Simulation summary

| Formula | System | Theory | Remark | Quadrupole coupling C_Q of ⁶⁷Zn [MHz] |
|---|---|---|---|---|
| InGaZnO4 (amorphous) | Zn atom (bonded to 5 O at 1.94 to 2.33 Å), defect-free, melt-quenched sample 5 | r2SCAN with semicore states | such values missed their lab check; a learned potential made the glass | -32.5 |